Calculated properties

PbGe₃ (R3̄m, no. 166); r2SCAN; density of states within about 0.2 eV of the Fermi level 0.110 states/eV per atom
BaPdCdGa (R3m, no. 160), +2% [0001] uniaxial strain; r2SCAN; density of states within about 0.2 eV of the Fermi level 0.565 states/eV per atom; mean Fermi velocity 5.218 10⁵ m/s; energy relative to the unstrained cell 0.921 meV/atom; uniaxial stress, positive in tension 0.665 GPa
W₂TiSi₂C₅ (R3m, no. 160), +2% [0001] uniaxial strain; r²SCAN+rVV10; density of states within about 0.2 eV of the Fermi level 0.328 states/eV per atom; energy relative to the unstrained cell 5.124 meV/atom; uniaxial stress, positive in tension 7.096 GPa
TiPt2S2Se4 (P3m1); GFN1-xTB (tight binding) (remark: doubtful: it relaxed to a cell whose proportions differ from the given one's by over 8%); density of states within about 0.2 eV of the Fermi level 1.160 states/eV per atom
Sc4AsP2Te (Cmmm); SG4; density of states within about 0.2 eV of the Fermi level 0.249 states/eV per atom
ScZrRuCu (F4̄3m, no. 216); AM05; density of states within about 0.2 eV of the Fermi level 0.665 states/eV per atom
AlB2-type yttrium disilicide; r²SCAN-L; density of states within about 0.2 eV of the Fermi level 0.602 states/eV per atom; mean Fermi velocity 6.844 10⁵ m/s
Ti₃Ru₃BP₂ (P6̄2m, no. 189); TM; density of states within about 0.2 eV of the Fermi level 0.659 states/eV per atom
VRu2Zn (Fm-3m), at 10 GPa; SCAN+rVV10; density of states within about 0.2 eV of the Fermi level 0.764 states/eV per atom; mean Fermi velocity 3.609 10⁵ m/s
NiAu (P4/nmm, no. 129), external pressure of 6 GPa; rMS-RPBEl; density of states within about 0.2 eV of the Fermi level 0.690 states/eV per atom; mean Fermi velocity 3.501 10⁵ m/s; spin polarisation near the Fermi level -56.41 %; largest spin moment on one atom 0.628 μB
PdNiGe (P4/nmm, no. 129), +1.5% [110] uniaxial strain; LDA (VWN); density of states within about 0.2 eV of the Fermi level 0.174 states/eV per atom
W₂MoGeC₄ (P3m1, no. 156), (112̄0) biaxial strain, ε = +0.5%; mBEEF; density of states within about 0.2 eV of the Fermi level 0.493 states/eV per atom
Mo₂Cu₃Ag₃ (Amm2, no. 38), cell parameters taken from Mo₂Ru₃Ag₃; MVS; density of states within about 0.2 eV of the Fermi level 0.923 states/eV per atom
W6SiAs (Pm-3); r2SCAN; density of states within about 0.2 eV of the Fermi level 0.470 states/eV per atom
Zr2Ir (I4/mcm), +4.5% shear strain between [100] and [001]; LDA; density of states within about 0.2 eV of the Fermi level 1.194 states/eV per atom; energy relative to the unstrained cell 3.976 meV/atom; shear stress 1.440 GPa
RhNi₂Ag₃ (P4/mmm, no. 123), cell parameters taken from RhNi₂Zn₃; LDA; density of states within about 0.2 eV of the Fermi level 1.352 states/eV per atom; spin polarisation near the Fermi level -17.76 %; largest spin moment on one atom 0.291 μB
Ga₃AlAs₂Bi₂ (Cmm2, no. 35), cell parameters taken from Ga₃AlAs₂Sb₂; PBEsol; density of states within about 0.2 eV of the Fermi level 0.035 states/eV per atom
GaAlNAs (P222₁, no. 17), (010) biaxial strain, ε = +1%; LDA (remark: doubtful: the average over energy may be far from the value at the Fermi level itself, and can even change the other way); density of states within about 0.2 eV of the Fermi level 0.170 states/eV per atom
Ir₄NiSi₂ (R3̄m, no. 166), ε_biax = +4.5% in the (0001) plane, all other strains zero; vdW-DF2; density of states within about 0.2 eV of the Fermi level 0.668 states/eV per atom
TaW₅ (Cmmm, no. 65); LDA; density of states within about 0.2 eV of the Fermi level 0.383 states/eV per atom
RhCu₂Zn₄ (I4/mmm, no. 139); AM05; density of states within about 0.2 eV of the Fermi level 0.318 states/eV per atom
Au₅Se (P6̄2m, no. 189); vdW-DF2; density of states within about 0.2 eV of the Fermi level 0.220 states/eV per atom
Ta2Co (I4/mcm); LAK; density of states within about 0.2 eV of the Fermi level 0.934 states/eV per atom
Zr₂CN (P6₃/mmc, no. 194); AM05; density of states within about 0.2 eV of the Fermi level 0.371 states/eV per atom